DFT results

## Ga2AlPAs2 (space group I-4m2, no. 119)
DFT (PBEsol) results
lowest optical phonon at the zone centre (negative if imaginary): 79.38 cm⁻¹

## AgCu2Sn (space group Pmn21, no. 31)
PET-OMAD-S (machine-learned potential) results
lowest optical phonon at the zone centre (negative if imaginary): 55.05 cm⁻¹

## InGaSb2 (space group P3m1, no. 156)
PET-MAD-S 1.6+D3(BJ) (machine-learned potential) results
lowest optical phonon at the zone centre (negative if imaginary): 40.80 cm⁻¹

## NbW2CN2 (space group P-6m2, no. 187)
PET-MAD-S 1.6 (machine-learned potential) results
lowest optical phonon at the zone centre (negative if imaginary): 119.7 cm⁻¹